DFT results

Within DFT (PBEsol), Ga6NSbP2As2 in No. 6 (remark: doubtful: the cell and its end members may not have kept one structure) is found to have an alloy formation enthalpy from the Pm parent compounds Ga6NP3As2 and Ga6NSb3As2 of 19.60 meV atom⁻¹.